DFT results

Crystal; System; Theory; Remark; Result
fluorinated monoclinic HfO₂(1̄11) surface (18.3 F/nm²); F atom (bonded to B, and to Hf of the surface) of intact adsorbed BF3, θ = 0.76 nm⁻²; HSE06 ΔSCF on r2SCAN+rVV10 geometries; "not checked against measurements; the surface is metastable, as it has a lower form; a bond of the surface opens"; core-level F 1s binding-energy shift (relative to F bonded to B in gaseous BF3) -1.41 eV
clean α-Al₂O₃(0001); "F atom (in F3S; bonded to S; F-S 1.56 Å; one of 2 alike) of reacted SF4 (split into F3S (on O) and F (on Al)), θ = 0.73 nm⁻²"; PBEsol ΔSCF on r2SCAN+rVV10 geometries; "not checked against measurements; other products may be lower; less sure, as electrons probably drifted into a level that the hole pulls down"; core-level F 1s binding-energy shift (relative to F bonded to S in gaseous SF4, a mean over 4 such atoms) -1.00 eV
clean (110) surface of tantalum; "F atom (bonded to 3 Ta of the surface; one of 2 alike) of reacted NF3 (split into N (on Ta) and 3 × F (on Ta)), θ = 0.81 nm⁻²"; RPBE ΔSCF on r2SCAN+rVV10 geometries; "not checked against measurements; other products may be lower"; core-level F 1s binding-energy shift (relative to F bonded to N in gaseous NF3, after adding the adsorbate-free surface's work function) -4.30 eV